Calculated properties

## Si2C3 in Imma, +2.4% biaxial (010) strain at constant perpendicular cell length
r2SCAN+D3(BJ) results
calculated band gap: 0.00 eV